DFT results

Crystal  Symmetry  Case  Method  Remark  Defect formation enthalpy ΔH$_f$ [eV]
monoclinic NiCo$_3$P$_4$  Pm  neutral Ni vacancy (V$_{\mathrm{Ni}}$), 32-atom cell, from the pure elements  DFT-LDA  doubtful: it includes the strain energy of another functional's geometry  1.49